Simulation summary

At the GGA-PBEsol level, the (110) surface of Ti3MoGa2 [P4/mmm] (t_film = 9.0 Å) shows a work function of 4.55 eV.
At the GGA-PBEsol level, the (11-20) surface of MgIr2Zn6 [R-3m] (t_film = 10.9 Å) shows a density of states within about 0.2 eV of the Fermi level of 0.380 states/eV per atom.
At the mBEEF level, Al5P3As2 [Cm] shows a hole mass (harmonic mean over directions) of 0.373 m_e.
At the PET-OMAD-S (machine-learned potential) level, Cd2HgSeTe2 [Cm] shows a lowest optical phonon at the zone centre (negative if imaginary) of 23.58 cm⁻¹.
According to HSE, Ca2MgPd4Sb3 [P-4m2] has a density of states within about 0.4 eV of the Fermi level of 0.368 states/eV per atom.
At the vdW-DF3-opt2 level, a 2D sheet of PdTaF6 [C2/m] (number of layers: 1) (remark: doubtful: it includes the strain energy of another functional's geometry) shows an energy of formation of -2.47 eV/atom.
According to HSE12s, the (010) surface of WPt5 [Cmmm] (t_film = 17.6 Å) has a calculated band gap of 0.00 eV.
According to HSE, oxygen substituting for nitrogen (site 1 of 3) in TaW4N5 [P-6m2] (1/20 substitution) (remark: doubtful: the cells may differ in a second way, such as a distortion that only some of them made, so their differences needn't come from the stated change) has a density of states within about 0.4 eV of the Fermi level of 0.305 states/eV per atom.
According to GGA-PBEsol, tin substituting for iodine (site 2 of 2) in a sheet of LiInI4O12 (1/8 substitution) (remark: doubtful) has an electron affinity of 6.70 eV.
At the GGA-PBEsol level, a thin (110)-oriented layer of NbCu2 (≈10-Å-thick layer, film plane {100} in the underlying cubic frame, outermost Cu exchanged for Co) shows a work function of 4.49 eV.
At the r²SCAN level, K2Sc2TeSeS2 [Cm] shows a volume of 26.0 Å³/atom.
According to LDA, a thin (100)-oriented layer of KMnF3 (t ≈ 9 Å, outermost F atoms replaced with Cl) has an ionization energy of 5.21 eV.
According to LDA, Pb5Sn3S8 [Pmm2] (remark: doubtful: it includes the strain energy of another functional's geometry) has an energy of formation of -0.57 eV/atom.
According to r²SCAN+SOC, the (100) surface of Pd8SbSe2 [C2/m] (t_film = 13.9 Å) has a work function of 4.75 eV.
According to HSE12, Ca5Mg [P-62m] has a density of states within about 0.4 eV of the Fermi level of 0.745 states/eV per atom.
At the PET-OMAD-S (machine-learned potential) level, the (110) surface of ScZrRuIr [F-43m] (4.5 Å film) shows a surface energy of 1.88 J/m2.
At the TPSS level, neutral oxygen at an interstitial site in fcc VH2 (V-rich limit, 24-atom supercell) (remark: doubtful: it includes the strain energy of another functional's geometry) shows a defect formation energy of -0.77 eV.
At the EV93 level, the (010) surface of Li2NiO3 [C2/m] (t_film = 4.2 Å) shows a largest spin moment on one atom of 0.955 μB.
At the MVS level, the (001) surface of Nb3Al2C [P4_132] (t_film = 5.3 Å) shows a work function of 3.83 eV.
At the PET-OMat-S (machine-learned potential) level, yttrium substituting for calcium in CaTi2O4 [Cmcm] (1/6 substitution) shows a substitution energy of -0.06 eV.
At the GGA-PBEsol level, a neutral antimony monovacancy (4-fold site) in Sr2Rh4NiSb3 [P-4m2] (30-atom supercell, elemental reference states) shows a defect formation energy of 2.73 eV.
At the mBEEF level, neutral titanium on the iridium site in TiIrSi [Pnma] (24-atom supercell, elemental reference states) (remark: doubtful: it includes the strain energy of another functional's geometry) shows a defect formation energy of 1.48 eV.
According to MS1, the (001) surface of YbNi4As2 [P4_2/mnm] (t_film = 9.2 Å) has a work function of 4.16 eV.
According to r²SCAN, neutral niobium on the zirconium site (site 2 of 2) in Zr2Ti2NbN5 [R3m] (cell size N_atoms = 40) (remark: doubtful: the cells may differ in a second way, such as a distortion that only some of them made, so their differences needn't come from the stated change) has a largest shift of a host atom of 0.127 Å.